{"formula": "zinc monosulfide", "sg": "No. 156", "case": "zinc monovacancy, on the 1b lattice site, (x, y, z) = (1/3, 2/3, 0.13)", "xc": "r2SCAN with HSE06 band edges", "E_ZPL (electron capture, initial charge -1) [eV]": 2.07, "E_rel (e⁻ capture at q = -1) [eV]": 0.40, "mean energy of the phonons coupled to electron capture by a center of charge -1 [meV]": 29, "lower limit on the Huang–Rhys factor for electron capture by a center of charge -1": 13.6, "classical barrier for nonradiative electron capture in the -1 charge state [eV]": 1.76, "photoluminescence peak energy for radiative recombination of a conduction-band electron with the defect in charge state -1 [eV]": 1.67}